crystal; space group; theory; average volume per atom [A^3/atom]
K3La3S3SeTe2; #8; PBEsol+D3(BJ); 30.1
CHfSbZr; #186; r2SCAN+rVV10; 17.6